Calculated properties

Calculations on Fe2(TeO3)3 (Pnma) with DFT (r2SCAN) yield a D_calc of 5.72 g cm⁻³ and a cohesive energy Ec of 4.25 eV atom⁻¹.
Calculations on Nb7VN12 (Pm) with DFT (r2SCAN) yield a D_calc of 7.36 g cm⁻³, a formation energy with respect to competing phases of 46 meV atom⁻¹, a cohesive energy Ec of 6.45 eV atom⁻¹ and a total DOS at the Fermi energy of 0.18 per eV per atom.
With DFT (r2SCAN), we obtain for Cu3Hg2Al3Te8 (P-4) a D_calc of 6.01 g cm⁻³, a formation energy with respect to competing phases of 9 meV atom⁻¹ and a cohesive energy Ec of 2.96 eV atom⁻¹.
With DFT (r2SCAN), we obtain for RuB2 (Pmmn) a D_calc of 7.57 g cm⁻³, a formation energy with respect to competing phases of -14 meV atom⁻¹, a cohesive energy Ec of 6.52 eV atom⁻¹ and a total DOS at the Fermi energy of 0.18 per eV per atom. Measurements on it find a density of 7.567 g/cm³ (X-ray).
Calculations on Ta6Au3N2 (C2/m) with DFT (r2SCAN) yield a D_calc of 16.70 g cm⁻³, a formation energy with respect to competing phases of 66 meV atom⁻¹, a cohesive energy Ec of 6.70 eV atom⁻¹ and a total DOS at the Fermi energy of 0.59 per eV per atom.
Calculations on Ga3P6N13 (R3m) with DFT (r2SCAN) yield a D_calc of 3.80 g cm⁻³, a formation energy with respect to competing phases of -59 meV atom⁻¹ and a cohesive energy Ec of 4.68 eV atom⁻¹.
With r²SCAN+rVV10, we obtain for Lu2HfSnS6 (C2/m) a D_calc of 5.63 g cm⁻³, a formation energy with respect to competing phases of 44 meV atom⁻¹ and a cohesive energy Ec of 5.55 eV atom⁻¹.
With DFT (r2SCAN), we obtain for NaW2Si5P7 (P2/m) a D_calc of 4.27 g cm⁻³ and a cohesive energy Ec of 4.55 eV atom⁻¹.
Calculations on KSr2Cr4P4 (P4mm) with r²SCAN+rVV10 yield a D_calc of 3.66 g cm⁻³, a formation energy with respect to competing phases of 28 meV atom⁻¹, a cohesive energy Ec of 3.81 eV atom⁻¹ and a total DOS at the Fermi energy of 0.49 per eV per atom.
With DFT (r2SCAN), we obtain for HfNiH3 (R-3c) a D_calc of 10.60 g cm⁻³, a formation energy with respect to competing phases of 230 meV atom⁻¹, a cohesive energy Ec of 3.81 eV atom⁻¹ and a total DOS at the Fermi energy of 0.38 per eV per atom.
Calculations on Li3AgIn4S8 (P-4) with DFT (r2SCAN) yield a D_calc of 3.76 g cm⁻³, a formation energy with respect to competing phases of 2 meV atom⁻¹ and a cohesive energy Ec of 3.55 eV atom⁻¹.
Calculations on PtSnTe (Pca21) with r²SCAN+rVV10 yield a D_calc of 10.57 g cm⁻³, a formation energy with respect to competing phases of -98 meV atom⁻¹ and a cohesive energy Ec of 4.56 eV atom⁻¹.
With DFT (r2SCAN), we obtain for samarium(III) telluride (Sm2Te3) (Pnma) a D_calc of 7.10 g cm⁻³ and a formation energy with respect to competing phases of -59 meV atom⁻¹. Experiment gives it a density of 7.31 g/cm³ (orthorhombic).
Calculations on V2B3 (Cmcm) (ISPIN = 1) with DFT (r2SCAN) yield a D_calc of 5.42 g cm⁻³, a cohesive energy Ec of 6.43 eV atom⁻¹ and a total DOS at the Fermi energy of 0.386 per eV per atom.
With r²SCAN+rVV10, we obtain for ScZrBi2 (Pmma) a D_calc of 8.48 g cm⁻³, a formation energy with respect to competing phases of 26 meV atom⁻¹, a cohesive energy Ec of 4.48 eV atom⁻¹ and a total DOS at the Fermi energy of 0.47 per eV per atom.
Calculations on h-ditungsten trinitride with r²SCAN+rVV10 yield a D_calc of 12.22 g cm⁻³, a formation energy with respect to competing phases of 380 meV atom⁻¹, a cohesive energy Ec of 6.48 eV atom⁻¹ and a total DOS at the Fermi energy of 0.37 per eV per atom.